First-principles data

1. beta-MoSi$_2$, As in an interstitial position ($\mathrm{As_{i}}$): hybrid DFT (HSE06) distance from the As atom to its nearest neighbour, Si (charge -1) 2.11 Å